First-principles data

* a shorted capacitor of polar (Pca21) HfO2 (001) between W(110) electrodes, 8 cation planes thick, bcc W strained to fit the film, abrupt single-domain model, polarization counted from cubic fluorite, polarized from bottom to top, with one O moved from the film's outermost layer into the electrode at the top interface, one per 79 Å², neutral cell, planes counted from the interface that the polarization points away from: r2SCAN+rVV10 (remark: not checked against measurements) defect-induced Δ(E_band − E_F) in cation plane 1 -0.03 eV, defect-induced Δ(E_band − E_F) in cation plane 2 -0.06 eV, defect-induced Δ(E_band − E_F) in cation plane 3 -0.08 eV, defect-induced Δ(E_band − E_F) in cation plane 4 -0.10 eV, defect-induced Δ(E_band − E_F) in cation plane 5 -0.11 eV, defect-induced Δ(E_band − E_F) in cation plane 6 -0.12 eV